Simulation summary

| crystal | symmetry | case | theory | remark | result |
|---|---|---|---|---|---|
| HfZrS₂Se₂ | C2/m | 2D form, 1 layer | r²SCAN+D3(BJ) | - | ionisation energy 6.23 eV |
| CuWS₄ | C2/c | - | rev-vdW-DF2 | - | atomic volume 20.2 Å³ per atom |
| Sc6As2PSb3 | C2/m | - | rev-vdW-DF2 | - | calculated E_g 0.00 eV |
| InPbClI₂ | Cmcm | - | rVV10 | doubtful | CBM effective mass 0.40 m0 |
| SnGe4Te5 | Cm | (010) surface, 6.3 Å film | PET-OMat-S (machine-learned potential) | - | specific surface energy 0.35 J/m^2 |
| SrInP(100) | P4/nmm | 8.6 Å film | r2SCAN meta-GGA | - | electronic density of states near the Fermi level (within about 0.2 eV) 0.312 states/eV per atom |
| Pd₅Zn | P6̄2m | - | r²SCAN+D3(BJ) | - | formation energy from the elements -0.22 eV per atom |
| Ti₃Ru | Immm | - | DFT (PBEsol) | - | electronic density of states near the Fermi level (within about 0.2 eV) 1.096 states/eV per atom; ⟨v_F⟩ 2.763 10⁵ m/s |
| Y5Ge3 | P63/mcm | Au substituting for Ge, 1 in 12 | HSE12s | - | electronic density of states near the Fermi level (within about 0.4 eV) 0.511 states/eV per atom |
| ScSbO₃ | R3m | - | DFT (PBEsol) | - | hole effective mass (harmonic mean over directions) 1.668 m0 |
| InAlO3 | R3c | (11-20) surface, 10.3 Å film | r²SCAN+D3(BJ)-ATM | - | ionisation energy 6.85 eV |
| Zr₃ZnIn₂ | P4/mmm | Ag atom occupying an In lattice site (Ag_In), 1 in 18 | MS-PBEl | - | electronic density of states near the Fermi level (within about 0.4 eV) 0.755 states/eV per atom |
| tetragonal SrHfO3 | I4/mcm | W substituting for Hf, 1 in 6 | r2SCAN meta-GGA | doubtful | maximum local spin moment 0.998 μ_B |
| CaLaPt₄In₂ | P6̄m2 | - | DFT (PBEsol) | - | formation energy from the elements -0.80 eV per atom |
| ScHfPt₄In₂ | P6̄m2 | Ti atom occupying a Hf lattice site (Ti_Hf), 1 in 4 | HSE06 hybrid DFT | - | energy of substitution 1.11 eV |
| Fe₄Ni(101̄1) | R3̄m | 6.3 Å film | DFT-LDA | - | total magnetic moment per atom 2.32 Bohr magnetons per atom |
| RhPoAt | C2/m | sheet, 2 layers | N12-SX | - | ionisation energy 4.47 eV |
| SbSeCl | P3m1 | - | rVV10 | - | calculated E_g^dir 0.753 eV |
| Hf₂ZrNi(110) | P4/mmm | 11.2 Å film | mBEEF | - | electronic density of states near the Fermi level (within about 0.2 eV) 0.911 states/eV per atom |
| Be₂SnSiP₄ | I4̄ | - | r2SCAN meta-GGA | - | CBM effective mass 0.33 m0 |
| HfZrNbN₃ | P6̄m2 | neutral Zr-site vacancy (V_Zr), 48-atom cell | r2SCAN meta-GGA | - | average outward relaxation of the first-neighbor shell around the defect 0.071 Å; maximum host-atom displacement 0.077 Å |
| Ga₃Al₅P₅As₃ | Cm | Si atom occupying an Al lattice site (Si_Al) (site 2 of 5), 20% Si | r2SCAN meta-GGA | - | unit-cell edge length a 25.33 Å; b 3.951 Å; lattice parameter c 6.755 Å; average nearest-neighbor distance at the 4-coordinate dopant site 2.332 Å; ΔV_atom/V_atom -1.230 % |
| KHgC2N2I | Cmcm | Rb substituting for K, 1 in 6 | PET-MAD-S 1.6 (machine-learned potential) | - | energy of substitution -0.07 eV |
| Sr₂SiO₄(001) | Fddd | 12.9 Å film | PBEsol+D3(BJ) | - | calculated E_g 3.59 eV |
| Mn₃B₂O₆ | Pnnm | S atom occupying an O lattice site (S_O) (site 1 of 2), 1 in 24 | r²SCAN+rVV10 | not the ground state | energy of substitution 3.87 eV |
| CsPbTlCl6 | P312 | (11-20) surface, 10.8 Å film | r2SCAN meta-GGA | - | calculated E_g^dir 2.577 eV |
| TaW₃S₂Se₆ | P6̄m2 | As atom occupying a Se lattice site (As_Se) (site 1 of 3), 1 in 18 | rVV10 | - | energy of substitution 1.57 eV |
| Hf₂Fe₂IrRhAlIn | I2₁2₁2₁ | - | N12 | - | electronic density of states near the Fermi level (within about 0.4 eV) 0.322 states/eV per atom; mixing energy relative to Hf₂Fe₂IrRhAl₂ and Hf₂Fe₂IrRhIn₂ in the P4̄m2 structure 7.017 meV atom⁻¹ |
| Ra₂Si | Fm3̄m | - | DFT (PBEsol) | - | formation energy from the elements -0.16 eV per atom |
| TlCdSb | - | (010) film, about 10 Å thick, with Hg for the outermost Tl | HSE06 hybrid DFT | doubtful: this k-mesh is coarse for a metal | WF 4.41 eV |
| SrMg₂PtGe | I4mm | - | DFT (PBEsol) | without LO-TO splitting | ω_max(Γ) 280 cm^-1 |
| LaCo2BP | I4mm | Y substituting for La, 1 in 5 | HISS | - | electronic density of states near the Fermi level (within about 0.4 eV) 0.306 states/eV per atom |